HSE06@PBE gives a (001)-oriented surface of lead selenite (PbSeO3) in P21/m, no. 11 (t_film = 19.2 Å) (remark: doubtful: the cells may differ in a second way, such as a distortion that only some of them made, so their differences needn't come from the stated change) a calculated minimum direct energy gap of 4.291 eV. In the lab, bulk PbSeO3 (P21/m) shows a band gap of 3.17 eV. PBEsol predicts that BaSrZr2O6 in I-42m, no. 121 has a lowest ω_opt(Γ) (< 0 if imaginary) of -54.41 cm-1, a one-third of the trace of the high-frequency dielectric tensor of 4.823, a direction-averaged n(0) of 2.196 and an extraordinary minus ordinary refractive index of 0.027. PBE+D3(BJ) predicts that ordered Ga0.5Al0.5N (11-20) in P3m1, no. 156 (t_film = 9.4 Å) has a CBM depth below vacuum of 3.4 eV. revPBE gives AlB2-type vanadium diboride in P6/mmm, no. 191 a density of electronic states g(E) within roughly 0.4 eV on either side of the Fermi level of 0.404 states/eV per atom. HSE06@PBE gives a slab model of the (110) surface of mercury sulfide (HgS) (roughly 10 Å in thickness, outermost S sites occupied by Te) a calculated band gap of 0.9 eV. PBE predicts that the (11-20) surface of IrCoSi4 in R-3m (3.9 Å film) has a density of electronic states g(E) within roughly 0.2 eV on either side of the Fermi level of 0.473 states/eV per atom. LDA gives a 2D sheet of TiSSe in P3m1, no. 156 (3-layer stack) (remark: doubtful) an electron work function of 5.6 eV. LDA (VWN) gives Janus PtSSe a ⟨v_F⟩ of 4.128 10⁵ m/s. PBE gives ordered Sc0.8Al0.2N (110) in I4/mmm, no. 139 (t_film = 4.5 Å) a surface energy of 1.1 J m⁻². PBE gives YIn2N3 (001) in Immm, no. 71 (t_film = 10.0 Å) a surface energy of 1.9 J m⁻². PBEsol gives germanium-site bismuth (next to 2 Ge and 2 Si) in ordered Si0.5Ge0.5 in Pmma, no. 51 (1 in every 16 substituted) (remark: doubtful: it includes the strain energy of another functional's geometry) a substitutional energy of 1.4 eV. PBEsol predicts that β-quartz beryllium fluoride (10-11) (t_film = 13.3 Å) has a CBM depth below vacuum of 2.8 eV.